Calculated properties

Within ωB97X-D3(BJ), the TiBr<sub>4</sub> + Al(C<sub>2</sub>H<sub>5</sub>)<sub>3</sub> → Ti(C<sub>2</sub>H<sub>5</sub>)Br<sub>3</sub> + Al(C<sub>2</sub>H<sub>5</sub>)<sub>2</sub>Br TS (ligand exchange, gas phase) (spin multiplicity 1, reaction step 1/2) is found to have a magnitude of the imaginary frequency of 65 cm-1 and a total Hirshfeld charge on the first reactant's atoms of 0.21 e.

Within ωB97X-D3(BJ), the transition state of the gas-phase reaction Hf(MeCp)2(CH3)2 + SiH3NHSiH3 → Hf(N(SiH3)2)(MeCp)2(CH3) + CH4 (singlet path; second reactant: a molecular model of an imide bridge; surface modeled: silicon nitride) is found to have a magnitude of the imaginary frequency of 1096 cm-1, a Hf-H distance (additional bond between the two reactants) of 2.15 Å, a Hf-H Mayer bond order (additional bond between the two reactants) of 0.19 and a total Hirshfeld charge on the first reactant's atoms of 0.13 e.

Within ωB97X-D3(BJ), the gas-phase SiH(CH<sub>3</sub>)<sub>3</sub> + OH → SiH(CH<sub>2</sub>)(CH<sub>3</sub>)<sub>2</sub> + H<sub>2</sub>O abstraction transition state (doublet PES) is found to have a magnitude of the imaginary frequency of 585 cm-1, a total Hirshfeld charge on the first reactant's atoms of 0.08 e and a net spin population on the first reactant's atoms of 0.35.

Within ωB97X-D3(BJ), the TS for the gas-phase reaction of WF<sub>6</sub> with cyclo[OSiH<sub>2</sub>OSiH<sub>2</sub>OSiH<sub>2</sub>OSiH<sub>2</sub>] to give W(OSiH<sub>2</sub>OSiH<sub>2</sub>OSiH<sub>2</sub>OSiH<sub>2</sub>F)F<sub>5</sub> (singlet path; second reactant: a molecular model of a siloxane ring of four Si; surface modeled: silica) is found to have a magnitude of the imaginary frequency of 129 cm-1 and a total Hirshfeld charge on the first reactant's atoms of 0.02 e.

Within ωB97X-D3(BJ), the gas-phase TS for protolytic formation of Ti(HCOO)F<sub>3</sub> from TiF<sub>4</sub> and HCOOH with release of HF (reaction path with spin multiplicity 1) is found to have a magnitude of the imaginary frequency of 142 cm-1 and a total Hirshfeld charge on the first reactant's atoms of -0.03 e.

the gas-phase TS for protolytic formation of NbCl<sub>4</sub>I from NbCl<sub>5</sub> and HI with release of HCl (reaction path with spin multiplicity 1) was studied in ωB97X-D3(BJ), where its magnitude of the imaginary frequency equals 633 cm-1 and its total Hirshfeld charge on the first reactant's atoms equals -0.03 e.

the transition state of the gas-phase silylation Ni(tmeda)Cl2 + Si2H6 → Ni(tmeda)(SiH3)Cl + SiH3Cl (triplet path; tmeda: tetramethylethylenediamine) was studied in ωB97X-D3(BJ), where its magnitude of the imaginary frequency equals 226 cm-1, its Ni-Si distance (additional bond between the two reactants) equals 2.42 Å, its Ni-Si Mayer bond order (additional bond between the two reactants) equals 0.38, its Ni-H distance (additional bond between the two reactants) equals 1.88 Å, its Ni-H Mayer bond order (additional bond between the two reactants) equals 0.20 and its total Hirshfeld charge on the first reactant's atoms equals 0.09 e.

Within ωB97X-D3(BJ), the TS of the oxidative addition MoBr<sub>4</sub>(g) + NH<sub>3</sub>(g) → MoH(NH<sub>2</sub>)Br<sub>4</sub>(g) (reaction path with spin multiplicity 1) is found to have a magnitude of the imaginary frequency of 1122 cm-1 and a total Hirshfeld charge on the first reactant's atoms of -0.06 e.

Within ωB97X-D3(BJ), the RhCl(CO)<sub>2</sub> + SiH(CH<sub>3</sub>)<sub>3</sub> → RhH(CO)<sub>2</sub> + SiCl(CH<sub>3</sub>)<sub>3</sub> TS (ligand exchange, gas phase) (spin multiplicity 1, reaction step 2/2) is found to have a magnitude of the imaginary frequency of 99 cm-1, a Rh-Si distance (additional bond between the two reactants) of 2.61 Å, a Rh-Si Mayer bond order (additional bond between the two reactants) of 0.44 and a total Hirshfeld charge on the first reactant's atoms of 0.00 e.

the transition state of the gas-phase reaction WCl5 + Si(OH)(OSiH3)3 → W(OH)Cl4 + SiCl(OSiH3)3 (doublet path; second reactant: a molecular model of a lone silanol; surface modeled: silica) was studied in ωB97X-D3(BJ), where its magnitude of the imaginary frequency equals 67 cm-1, its total Hirshfeld charge on the first reactant's atoms equals 0.03 e and its net spin population on the first reactant's atoms equals 0.99.

the transition state of the gas-phase insertion Pt(MeCp)(CH3)3 + SiCl2 → Pt(SiCl2CH3)(MeCp)(CH3)2 (singlet path) was studied in ωB97X-D3(BJ), where its magnitude of the imaginary frequency equals 148 cm-1 and its total Hirshfeld charge on the first reactant's atoms equals 0.49 e.

the transition state of the gas-phase ligand exchange Co(acac)2 + AlH3 → CoH(acac) + AlH2(acac) (quartet path, step 2 of 2; acac: acetylacetonate) was studied in ωB97X-D3(BJ), where its magnitude of the imaginary frequency equals 84 cm-1, its Co-Al distance (additional bond between the two reactants) equals 2.47 Å, its Co-Al Mayer bond order (additional bond between the two reactants) equals 0.42, its Co-H distance (additional bond between the two reactants) equals 1.84 Å, its Co-H Mayer bond order (additional bond between the two reactants) equals 0.35 and its total Hirshfeld charge on the first reactant's atoms equals 0.05 e.

Within ωB97X-D3(BJ), the transition structure for the gas-phase conversion of MoO<sub>2</sub>Br<sub>2</sub> and SiH(OSiH<sub>3</sub>)<sub>3</sub> into MoH(O)<sub>2</sub>Br and SiBr(OSiH<sub>3</sub>)<sub>3</sub> (singlet path; second reactant: a molecular model of a hydride; surface modeled: silica) is found to have a magnitude of the imaginary frequency of 135 cm-1, a Mo-Si distance (additional bond between the two reactants) of 3.21 Å, a Mo-Si Mayer bond order (additional bond between the two reactants) of 0.15 and a total Hirshfeld charge on the first reactant's atoms of -0.03 e.

Within ωB97X-D3(BJ), the transition state of the gas-phase ligand exchange WOCl4 + Al(N(CH3)2)3 → WO(N(CH3)2)Cl3 + Al(N(CH3)2)2Cl (spin multiplicity 1, reaction step 2/2) is found to have a magnitude of the imaginary frequency of 61 cm-1 and a total Hirshfeld charge on the first reactant's atoms of -0.23 e.

Within ωB97X-D3(BJ), the transition state of the gas-phase protolysis RhCp(CO)2 + HI → RhI(CO)2 + CpH (reaction path with spin multiplicity 1) is found to have a magnitude of the imaginary frequency of 1202 cm-1 and a total Hirshfeld charge on the first reactant's atoms of 0.42 e.

the TiBr<sub>4</sub> + SiCl<sub>4</sub> → TiBr<sub>3</sub>Cl + SiBrCl<sub>3</sub> TS (ligand exchange, gas phase) (reaction path with spin multiplicity 1) was studied in ωB97X-D3(BJ), where its magnitude of the imaginary frequency equals 63 cm-1 and its total Hirshfeld charge on the first reactant's atoms equals 0.06 e.

Within ωB97X-D3(BJ), the transition state of the gas-phase abstraction IrH(CO)4 + OH → Ir(CO)4 + H2O (doublet path) is found to have a magnitude of the imaginary frequency of 45 cm-1, a total Hirshfeld charge on the first reactant's atoms of 0.04 e and a net spin population on the first reactant's atoms of 0.10.

TS(MoO<sub>2</sub>Br<sub>2</sub> + CH<sub>4</sub> → Mo(CH<sub>3</sub>O)(OH)Br<sub>2</sub>, gas-phase addition) (reaction path with spin multiplicity 1) was studied in ωB97X-D3(BJ), where its magnitude of the imaginary frequency equals 732 cm-1, its Mo-C distance (additional bond between the two reactants) equals 3.21 Å, its Mo-C Mayer bond order (additional bond between the two reactants) equals 0.30 and its total Hirshfeld charge on the first reactant's atoms equals -0.16 e.

the transition state of the gas-phase reaction Al(CH3CH(CH3)O)(CH3)2 + Si(NH2)(OSiH3)3 → Al(NHSi(OSiH3)3)(CH3CH(CH3)O)(CH3) + CH4 (singlet path; second reactant: a molecular model of an amino group on oxide; surface modeled: silicon oxynitride) was studied in ωB97X-D3(BJ), where its magnitude of the imaginary frequency equals 1514 cm-1, its Al-H distance (additional bond between the two reactants) equals 1.78 Å, its Al-H Mayer bond order (additional bond between the two reactants) equals 0.22 and its total Hirshfeld charge on the first reactant's atoms equals 0.05 e.

Within ωB97X-D3(BJ), the gas-phase SiCl(CH<sub>3</sub>)<sub>3</sub> + SiH<sub>3</sub> → Si(CH<sub>3</sub>)<sub>3</sub> + SiH<sub>3</sub>Cl abstraction transition state (doublet PES) is found to have a magnitude of the imaginary frequency of 154 cm-1, a Si-Si distance (additional bond between the two reactants) of 2.55 Å, a Si-Si Mayer bond order (additional bond between the two reactants) of 0.56, a total Hirshfeld charge on the first reactant's atoms of 0.01 e and a net spin population on the first reactant's atoms of 0.62.

Within ωB97X-D3(BJ), the TS for the gas-phase reaction of Si(OCH<sub>3</sub>)<sub>3</sub>(CH<sub>2</sub>CH<sub>2</sub>CH<sub>3</sub>) with cyclo[OSiH<sub>2</sub>OSiH<sub>2</sub>OSiH<sub>2</sub>OSiH<sub>2</sub>] to give Si(OCH<sub>3</sub>)<sub>2</sub>(CH<sub>2</sub>CH<sub>2</sub>CH<sub>3</sub>)(OSiH<sub>2</sub>OSiH<sub>2</sub>OSiH<sub>2</sub>OSiH<sub>2</sub>OCH<sub>3</sub>) (singlet path; second reactant: a molecular model of a siloxane ring of four Si; surface modeled: silica) is found to have a magnitude of the imaginary frequency of 58 cm-1 and a total Hirshfeld charge on the first reactant's atoms of 0.10 e.

the TS for the gas-phase reaction of Al(CH<sub>3</sub>)<sub>3</sub> with cyclo[OSiH<sub>2</sub>OSiH<sub>2</sub>] to give Al(OSiH<sub>2</sub>OSiH<sub>2</sub>CH<sub>3</sub>)(CH<sub>3</sub>)<sub>2</sub> (singlet path; second reactant: a molecular model of a siloxane ring of two Si; surface modeled: silica) was studied in ωB97X-D3(BJ), where its magnitude of the imaginary frequency equals 181 cm-1, its Al-Si distance (additional bond between the two reactants) equals 2.83 Å, its Al-Si Mayer bond order (additional bond between the two reactants) equals 0.12 and its total Hirshfeld charge on the first reactant's atoms equals 0.11 e.

Within ωB97X-D3(BJ), the transition state of the gas-phase abstraction Ti(N(CH3)2)3Cp + H → Ti(CH3NCH2)(N(CH3)2)2Cp + H2 (doublet PES) is found to have a magnitude of the imaginary frequency of 751 cm-1, a total Hirshfeld charge on the first reactant's atoms of 0.06 e and a net spin population on the first reactant's atoms of 0.41.

the transition state of the gas-phase ligand exchange Ir(acac)(cod) + BH3 → IrH(cod) + BH2OC(CH3)(CHC(CH3)(O)) (singlet path, step 2 of 2; acac: acetylacetonate, cod: 1,5-cyclooctadiene) was studied in ωB97X-D3(BJ), where its magnitude of the imaginary frequency equals 62 cm-1, its Ir-B distance (additional bond between the two reactants) equals 2.29 Å, its Ir-B Mayer bond order (additional bond between the two reactants) equals 0.56 and its total Hirshfeld charge on the first reactant's atoms equals 0.21 e.

Within ωB97X-D3(BJ), the transition structure for the gas-phase conversion of Al(CH<sub>3</sub>)<sub>3</sub> and Si(OH)(OSiH<sub>3</sub>)<sub>3</sub> into Al(CH<sub>3</sub>)<sub>2</sub>(OH) and Si(CH<sub>3</sub>)(OSiH<sub>3</sub>)<sub>3</sub> (singlet path; second reactant: a molecular model of a lone silanol; surface modeled: silica) is found to have a magnitude of the imaginary frequency of 80 cm-1 and a total Hirshfeld charge on the first reactant's atoms of 0.22 e.

the gas-phase TS for protolytic formation of TaBr<sub>4</sub>Cl from TaBr<sub>5</sub> and HCl with release of HBr (reaction path with spin multiplicity 1) was studied in ωB97X-D3(BJ), where its magnitude of the imaginary frequency equals 555 cm-1 and its total Hirshfeld charge on the first reactant's atoms equals 0.00 e.

the transition state for conversion of AlCl3 and HI into AlCl2I and HCl by homogeneous vapor-phase protonolysis (S = 0 pathway) was studied in ωB97X-D3(BJ), where its magnitude of the imaginary frequency equals 668 cm-1 and its total Hirshfeld charge on the first reactant's atoms equals -0.12 e.

the SiH<sub>2</sub>Cl<sub>2</sub> + SiH<sub>3</sub>N(CH<sub>3</sub>)<sub>2</sub> → SiHCl<sub>2</sub>N(CH<sub>3</sub>)<sub>2</sub> + SiH<sub>4</sub> TS (ligand exchange, gas phase) (reaction path with spin multiplicity 1) was studied in ωB97X-D3(BJ), where its magnitude of the imaginary frequency equals 338 cm-1, its Si-Si distance (additional bond between the two reactants) equals 2.80 Å, its Si-Si Mayer bond order (additional bond between the two reactants) equals 0.19 and its total Hirshfeld charge on the first reactant's atoms equals -0.11 e.

the gas-phase SiBr<sub>4</sub> + SiH<sub>3</sub> → SiBr<sub>3</sub> + SiH<sub>3</sub>Br abstraction transition state (doublet PES) was studied in ωB97X-D3(BJ), where its magnitude of the imaginary frequency equals 258 cm-1, its total Hirshfeld charge on the first reactant's atoms equals -0.08 e and its net spin population on the first reactant's atoms equals 0.51.

the transition state of the gas-phase ligand exchange MoCl5 + SiH2I2 → MoCl4I + SiH2ClI (doublet path) was studied in ωB97X-D3(BJ), where its magnitude of the imaginary frequency equals 110 cm-1, its total Hirshfeld charge on the first reactant's atoms equals 0.03 e and its net spin population on the first reactant's atoms equals 0.97.

the transition structure for the gas-phase conversion of MoO<sub>2</sub>Br<sub>2</sub> and SiH(NH<sub>2</sub>)<sub>3</sub> into MoH(O)<sub>2</sub>Br and SiBr(NH<sub>2</sub>)<sub>3</sub> (singlet path; second reactant: a molecular model of a hydride on nitride; surface modeled: silicon nitride) was studied in ωB97X-V (remark: another of the model's groups binds in the highest saddle, which may lie too low), where its magnitude of the imaginary frequency equals 111 cm-1, its Mo-Si distance (additional bond between the two reactants) equals 2.89 Å, its Mo-Si Mayer bond order (additional bond between the two reactants) equals 0.28, its Mo-N distance (additional bond between the two reactants) equals 2.40 Å, its Mo-N Mayer bond order (additional bond between the two reactants) equals 0.30 and its total Hirshfeld charge on the first reactant's atoms equals -0.22 e.

Within ωB97X-D3(BJ), the gas-phase TS for protolytic formation of Al(HCOO)(CH<sub>3</sub>)<sub>2</sub> from Al(CH<sub>3</sub>)<sub>2</sub>Cl and HCOOH with release of HCl (reaction path with spin multiplicity 1) is found to have a magnitude of the imaginary frequency of 166 cm-1 and a total Hirshfeld charge on the first reactant's atoms of 0.13 e.